Li(110) coating on B-ended Ta$_2$B(001) by r²SCAN+rVV10 → interfacial work of separation 2.32 J/m², W$_{ad}$ (capped at 2γ_metal) 1.10 J/m², wetting angle 0 deg, interfacial spacing d 1.65 Å
β-In$_{0.25}$Ga$_{1.75}$O$_3$/β-Al$_{0.25}$In$_{0.5}$Ga$_{1.25}$O$_3$ heterojunction (substrate: β-In$_{0.25}$Ga$_{1.75}$O$_3$($\bar{2}$01)) by a dielectric-dependent hybrid with spin–orbit coupling (remark: this method failed a lab check: barrier for holes) → band offset VBM(first layer) − VBM(second layer) -0.214 eV
monoclinic La$_2$SiO$_5$(100) grown on tetragonal Ba$_3$SiO$_5$(001) by r²SCAN+rVV10 → interfacial work of separation 1.30 J/m², shortest interatomic distance across the interface 2.19 Å, interface dipole Δ 1.29 eV
cubic HoRh(110) deposited on cubic GeTe(110) by r²SCAN+rVV10 with HSE06 band edges (remark: this method failed a lab check: a barrier's change between two metals on one substrate; 4f levels left out) → electron Schottky barrier 0.39 eV, hole Schottky barrier -0.11 eV
BiGa$_{0.25}$Sc$_{0.75}$O$_3$/Sr$_{0.5}$Pb$_{0.5}$TiO$_3$ heterojunction (substrate: BiGa$_{0.25}$Sc$_{0.75}$O$_3$(001)) by a dielectric-dependent hybrid with spin–orbit coupling (remark: this method failed a lab check: barrier for electrons) → band offset CBM(second layer) − CBM(first layer) -0.710 eV
F-43m InP(100) on I-42d CdGeAs2(100), fit 3 by r²SCAN+rVV10 with HSE06 band edges (remark: not checked against measurements) → band offset VBM(film) − VBM(substrate) -0.52 eV, band offset CBM(film) − CBM(substrate) 0.41 eV
In(101) coating on C49-type TiSi$_2$(111) by r²SCAN+rVV10 → interfacial work of separation 1.39 J/m², W$_{ad}$ (capped at 2γ_metal) 1.03 J/m², wetting angle 0 deg, interfacial spacing d 1.99 Å
hexagonal Be(0001) grown on cubic Yb(100) by r²SCAN+rVV10 → interfacial work of separation 2.27 J/m², shortest interatomic distance across the interface 2.66 Å
hexagonal Pt$_2$B(0001) grown on tetragonal CuGaS$_2$(101) by r²SCAN+rVV10 → shortest interatomic distance across the interface 2.28 Å, interface dipole Δ 0.12 eV
tetragonal CuInSe$_2$(110)/tetragonal AlInP$_2$(112) [zincblende (110)] junction, coincidence cell 2 by r²SCAN+rVV10 with HSE06 band edges (remark: not checked against measurements) → band offset VBM(film) − VBM(substrate) 0.37 eV, band offset CBM(film) − CBM(substrate) -1.08 eV
cubic LaH$_2$(111) grown on cubic TiN(100) by r²SCAN+rVV10 → interfacial work of separation 1.18 J/m², shortest interatomic distance across the interface 1.92 Å, contact potential difference (CPD) -0.25 eV
P42/mnm ZnSb2O6(100) on P21/c Ag2SiS3(001) by r²SCAN+rVV10 with HSE06 band edges → band offset VBM(film) − VBM(substrate) -2.53 eV, band offset CBM(film) − CBM(substrate) -2.23 eV